{"compound": "Co2Ni2Rh", "space_group": "C2/m", "method": "r²SCAN + SOC", "MCA constant [MJ/m³]": 0.34, "magnetocrystalline energy [meV per magnetic atom]": 0.031, "magnetic anisotropy field HK [T]": 0.67, "hardness parameter κ": 0.51, "upper bound on (BH)_max [kJ/m³]": 327}
{"compound": "zinc-blende GeSi", "system": "point defect Si(i)", "method": "HSE06", "remark": "further charges may be stable", "E(+2/0) - E_VBM [eV]": 0.44, "E_CBM - E(+2/0) [eV]": 0.66}
{"compound": "Ba2CaC6O6N6", "space_group": "R-3", "system": "free holes", "method": "HSE06 + SOC", "remark": "The holes are so heavy that they may hop rather than move in bands, which the calculation assumes", "thermopower at 600 K for a doping level of 1e+18 cm⁻³ [uV/K]": 809, "thermopower at 600 K for a doping level of 1e+19 cm⁻³ [uV/K]": 610, "thermopower at 600 K for a doping level of 1e+20 cm⁻³ [uV/K]": 412, "thermopower at 600 K for a doping level of 1e+21 cm⁻³ [uV/K]": 212}
{"compound": "Ti3Fe2Ga3", "space_group": "P-62m", "method": "r²SCAN + SOC", "m_orb(Ti) for M ∥ c [μB]": -0.014, "m_orb(Fe) for M ∥ c [μB]": 0.057, "μ_orb of Ti (spins ∥ a) [μB]": -0.012, "μ_orb of Fe (spins ∥ a) [μB]": 0.050}
{"compound": "RbK2Cu2Cl6", "space_group": "C2/m", "method": "r2SCAN", "magnetic ordering (Curie) temperature [K]": 12, "quadratic spin-wave dispersion coefficient [meV Å²]": 34, "Aex [pJ/m]": 0.04}
{"compound": "Sb(0001)/rutile-structured TiO2(100)", "method": "r²SCAN+rVV10", "remark": "this method failed a lab check: a work of adhesion's change between two substrates", "W_sep [J/m^2]": 0.30, "work of adhesion (capped at twice the metal surface energy) [J/m^2]": 0.30, "equilibrium contact angle [deg]": 90}
{"compound": "Ca3NbO6", "space_group": "R-3", "method": "HSE06", "theoretical band-gap energy [eV]": 0.2}
{"compound": "LiIrTl2H6", "space_group": "P-3m1", "method": "r2SCAN", "modulus of the iridium nuclear quadrupole coupling e²Qq/h [MHz]": 164, "highest Ir NQR frequency [MHz]": 81.8}